| Compound | Case | Method | Remark | Result |
|---|---|---|---|---|
| pristine Pt(111) surface | reaction RuCp2 → Ru(C5H5)* + C5H5* (dissociative adsorption), surface cell area 1.07 nm² | r2SCAN+rVV10 | this method missed its lab check on barriers; a higher saddle may lie on the way; its electronic state is in doubt; the saddle covers only a later part of the step; the saddle covers only part of the step | reverse barrier 0.96 eV |
| hydroxylated (0001) surface of α-Al2O3 with a bridging OH density of 15.3 nm⁻² | reaction O-H* + VOCl3 → O-VOCl2* + HCl (first ligand exchange), surface cell area 1.37 nm² | ωB97M-V//r2SCAN+rVV10 | r2SCAN+rVV10 missed its lab check on barriers; a higher saddle may lie on the way; the saddle covers only a later part of the step; the saddle covers only part of the step | reverse barrier from the adsorbed products 0.35 eV |
| a Si dangling bond (backed by two O and one Si) near the interface of SiO2 on Si(110) | 1.4 Å into the amorphous SiO2 from interface 1, total charge 0, reaction: Si-F + H2O → Si-OH + HF | RPBE | one path at one site in one model; a route with other bond changes is lower; the products have a lower arrangement; not checked against measurements | reverse barrier 0.45 eV |
| Si(110), with one F on each top Si atom | etch step (*Si)SiF3 + H2O(g) → *SiH + SiF3(OH)(g) (H2O breaking the last Si-Si back bond; once the site has reacted with 2 F2), 1.25 nm² cell | HSE06-D3(BJ)//r2SCAN+rVV10 with a CCSD(T) cluster correction | r2SCAN+rVV10 missed its lab check on barriers; may include the relief of strain in an etched pit | reverse barrier from the adsorbed products 3.49 eV |